SevenNet-l3i5 (machine-learned potential) predicts that the zinc copper oxide ZnCu3O4 (Pm-3m) has a Θ_D (elastic) of 417.3 K.
r²SCAN+SOC predicts that the neutral point defect Si_{Au} in barium gold indium silicide BaAuIn2Si (I4mm) (supercell of 25 atoms) has a D(E) averaged from about 0.4 eV below to about 0.4 eV above E_F of 0.305 states/eV per atom.
DFT (PBEsol) gives a neutral Au vacancy in La2AuAl6Ge4 (R-3m) (52-atom cell, from the pure elements) an energy of formation of 2.95 eV.
HISS gives the lanthanum yttrium iridium oxide LaY2IrO7 (Cmcm) (remark: doubtful) a calculated band gap of 1.75 eV.
PET-MAD-S 1.6 (machine-learned potential) gives La8As4SbP3 (I4/mmm) a polycrystalline shear wave velocity of 2.720 km/s and a Θ_D (elastic) of 290.9 K.
DD-r²SCANH gives the point defect Sn_{V} (site 2 of 2) in yttrium indium vanadium oxide YInV2O8 (I-4m2) (1 in every 6 substituted) a calculated widest DOS gap near the Fermi level E_F of 4.044 eV, a calculated highest occupied to lowest unoccupied eigenvalue gap of 0.849 eV, a total spin moment per cell of 1 Bohr magnetons and a maximum local spin moment of 0.402 Bohr magnetons.
r2SCAN meta-GGA gives the Zr-Ru-Pd-Ga compound ZrRuPdGa (I-4m2) a D(E) averaged from about 0.4 eV below to about 0.4 eV above E_F of 0.320 states/eV per atom.
r²SCAN+D4 predicts that the point defect Cd_{Al} (5-fold site) in Ba-Al compound BaAl4 (I4/mmm) (-1.5% (001) epitaxial strain, dopant fraction 1/20) (remark: doubtful: it includes the strain energy of another functional's geometry) has a substitution energy E_sub of -0.05 eV.
r2SCAN meta-GGA predicts that Mg5CrSi6O18 (P-1) (intermediate defect pair) has a total spin moment per cell of 8 Bohr magnetons and a maximum local spin moment of 3.299 Bohr magnetons.
r2SCAN meta-GGA predicts that the (001) facet of zirconium niobium carbide Zr4NbC4 (I4/m) (film thickness 4.7 Å) has a surface energy per unit area of 1.76 J m-2.
DFT (PBEsol) predicts that the (100) facet of gadolinium copper silicide GdCu2Si2 (I4/mmm) (film thickness 7.9 Å) has a surface energy per unit area of 1.83 J m-2.
DFT (PBEsol) predicts that Zr substituting for Ta (next to 4 Mo and 10 Ta) in Ta5Mo2 (R-3m) (5% Zr) has a D(E) averaged from about 0.4 eV below to about 0.4 eV above E_F of 0.973 states/eV per atom.